{"formula": "AuGaPt₆", "sg": "P4/mmm", "case": "Au-site Hg, 1 in 4", "xc": "DFT (r2SCAN)", "D(E) averaged from about 0.4 eV below to about 0.4 eV above EF [states/eV per atom]": 0.812}
{"formula": "C₂Sc₃", "sg": "P3̄m1", "case": "C-site N, 1 in 14", "xc": "AM05", "D(E) averaged from about 0.4 eV below to about 0.4 eV above EF [states/eV per atom]": 0.467}